Calculated properties

Crystal & Symmetry & System & Theory & Remark & Result \\
\hline
α-LiN$_3$ (010) surface & - & 11.5 Å film & hybrid DFT (HSE06) & - & computed min. direct gap 5.153 eV \\
Rb2PdH4 & P42/mnm & (100) surface, 11.6 Å film & HISS & - & computed min. direct gap 4.576 eV \\
LiZnCl$_3$ & Cmc2$_1$ & - & vdW-DF3-opt2 & - & computed min. direct gap 4.183 eV \\
In$_3$Ga$_3$SeTe$_5$ & Cm & two-dimensional (2D) nanosheet, 2 layers & HISS & - & computed min. direct gap 2.096 eV \\
KNaPH & P3m1 & - & hybrid DFT (HSE06) & - & computed min. direct gap 2.151 eV; hole conductivity effective mass (directional harmonic mean) 0.976 m_e \\
PbSnSSe & R-3m & (10-10) surface, 4.8 Å film & DFT (r2SCAN) & doubtful: a label or description may not fit the structure that was computed & computed min. direct gap 0.911 eV \\
MgHfN2 & R-3m & - & hybrid DFT (HSE06) & - & computed min. direct gap 3.502 eV \\
MgZrO$_3$ & R-3 & - & EV93 & - & computed min. direct gap 4.916 eV \\